Computed values

InSbSe3, Pb substitutional on In (Pb_In) in a sheet, doped with 14.3% lead; HSE06; calculated widest gap near the Fermi level: 0.937 eV; net spin moment of the cell: 1 μB; largest spin moment on one atom: 0.104 μB
tetragonal PbTiO3 (space group P4mm); DSH; calculated widest gap near the Fermi level: 3.986 eV; calculated gap between filled and empty levels: 3.986 eV
Sr4AuN2I (space group R-3m), neutral Au vacancy, 32-atom cell; r2SCAN+D3(BJ); calculated widest gap near the Fermi level: 0.693 eV
Ge (space group P43212); LC-ωPBE; calculated widest gap near the Fermi level: 5.559 eV; calculated gap between filled and empty levels: 5.559 eV